First-principles data

La3Bi7, (010)-oriented film, ca. 13 Å thick, outermost bismuth exchanged for arsenic by PBEsol -> mean distance to the nearest neighbour 3.349 Å, height between the outermost atoms 9.917 Å, distance from a replaced site to the nearest atom of the rest of the film 3.420 Å
Nb2W5(0001) (R-3m, No. 166), 6.4-Å-thick slab by r2SCAN -> mean distance to the nearest neighbour 2.653 Å, distance between the film's outermost nuclei 5.108 Å, shortest distance between two atoms 2.554 Å
MgScRhPd(1 1 0) (F-43m, No. 216), 6.7-Å-thick slab by r2SCAN -> mean distance to the nearest neighbour 2.681 Å, distance between the film's outermost nuclei 4.837 Å, shortest distance between two atoms 2.608 Å
MnFe3(1 1 0) (P4/mmm, No. 123), 3.9-Å-thick slab by PBEsol -> mean distance to the nearest neighbour 2.415 Å, distance between the film's outermost nuclei 3.563 Å, shortest distance between two atoms 2.359 Å
Ga2SSeTe(0 1 0) (Cc, No. 9), 13.7-Å-thick slab by r2SCAN -> mean distance to the nearest neighbour 2.341 Å, distance between the film's outermost nuclei 12.93 Å, shortest distance between two atoms 2.072 Å
ZrTa2WC4(1 0 0) (I-4m2, No. 119), 4.5-Å-thick slab by r2SCAN -> mean distance to the nearest neighbour 2.114 Å, distance between the film's outermost nuclei 2.537 Å, shortest distance between two atoms 2.036 Å
GaBr2, (001)-oriented film, ca. 10 Å thick, outermost bromine exchanged for iodine by rev-vdW-DF2 -> mean distance to the nearest neighbour 2.519 Å, height between the outermost atoms 9.685 Å, distance from a replaced site to the nearest atom of the rest of the film 2.559 Å
Ni7In3(0 1 0) (C2/m, No. 12), 3.8-Å-thick slab by r2SCAN -> mean distance to the nearest neighbour 2.435 Å, distance between the film's outermost nuclei 2.762 Å, shortest distance between two atoms 2.361 Å
KCuTe (P-6m2), (11-20) surface, 11.0 Å film by HSE06 -> mean distance to the nearest neighbour 2.784 Å, distance between the film's outermost nuclei 9.258 Å, shortest distance between two atoms 2.430 Å
ThCr2Si2-type BaRu2As2(1 0 1), 7.8-Å-thick slab by r2SCAN -> mean distance to the nearest neighbour 2.604 Å, distance between the film's outermost nuclei 6.686 Å, shortest distance between two atoms 2.373 Å
Ni8Sb(1 0 0) (I4/mmm, No. 139), 11.3-Å-thick slab by PBEsol -> mean distance to the nearest neighbour 2.397 Å, distance between the film's outermost nuclei 9.817 Å, shortest distance between two atoms 2.311 Å
MoPd3(1 0 0) (I4/mmm, No. 139), 3.8-Å-thick slab by r2SCAN -> mean distance to the nearest neighbour 2.580 Å, distance between the film's outermost nuclei 2.570 Å, shortest distance between two atoms 2.542 Å
V2ZnN (R-3m), (11-20) surface, 4.3 Å film by r2SCAN -> mean distance to the nearest neighbour 2.071 Å, distance between the film's outermost nuclei 2.929 Å, shortest distance between two atoms 1.862 Å
V5Mo4Rh (P4/mmm), (101) surface, 11.9 Å film by r2SCAN -> mean distance to the nearest neighbour 2.527 Å, distance between the film's outermost nuclei 10.99 Å, shortest distance between two atoms 2.363 Å
Mo2GaC MAX phase (P63/mmc), (10-10) surface, 13.1 Å film by r2SCAN -> mean distance to the nearest neighbour 2.233 Å, distance between the film's outermost nuclei 11.99 Å, shortest distance between two atoms 2.042 Å
AgPbI3 (Cmc2_1, No. 36), nanosheet, N = 2 layers by r²SCAN+D3(BJ) -> mean distance to the nearest neighbour 2.897 Å, height between the outermost atoms 20.39 Å, mean spacing of the layers 11.46 Å
SrNiO3 (P63mc), (10-10) surface, 9.3 Å film by HSE06 -> mean distance to the nearest neighbour 1.984 Å, distance between the film's outermost nuclei 7.543 Å, shortest distance between two atoms 1.839 Å
Cd3SeTe2 (Cc), (010) surface, 20.2 Å film by HSE06 -> mean distance to the nearest neighbour 2.703 Å, distance between the film's outermost nuclei 18.64 Å, shortest distance between two atoms 2.595 Å
CaLa2Zn(1 1 0) (P4mm, No. 99), 5.2-Å-thick slab by r2SCAN -> mean distance to the nearest neighbour 3.078 Å, distance between the film's outermost nuclei 2.916 Å, shortest distance between two atoms 3.024 Å
Ag3AsSe4 (Pmn21), (100) surface, 4.0 Å film by r2SCAN -> mean distance to the nearest neighbour 2.457 Å, distance between the film's outermost nuclei 3.793 Å, shortest distance between two atoms 2.360 Å
ZrCu2Si2(1 0 0) (I4/mmm, No. 139), 9.3-Å-thick slab by r2SCAN -> mean distance to the nearest neighbour 2.406 Å, distance between the film's outermost nuclei 7.807 Å, shortest distance between two atoms 2.270 Å
La3PdSn3Ge2(10-10) (P-62m, No. 189), 13.2-Å-thick slab by r2SCAN -> mean distance to the nearest neighbour 2.909 Å, distance between the film's outermost nuclei 11.82 Å, shortest distance between two atoms 2.726 Å
TiNb7(1 0 0) (I4/mmm, No. 139), 9.2-Å-thick slab by r2SCAN -> mean distance to the nearest neighbour 2.732 Å, distance between the film's outermost nuclei 6.837 Å, shortest distance between two atoms 2.700 Å
Nb3Ru4Al(1 1 0) (P4/mmm, No. 123), 8.7-Å-thick slab by r2SCAN -> mean distance to the nearest neighbour 2.590 Å, distance between the film's outermost nuclei 6.922 Å, shortest distance between two atoms 2.474 Å